crystal & symmetry & system & theory & substitutional energy [eV] \\
\hline
silicon carbide & I$\bar{4}$m2, #119 & B$_{Si}$, biaxial ε$_∥$ = -1.2% on (001), doping level 1/16 & GGA-PBE & 2.21 \\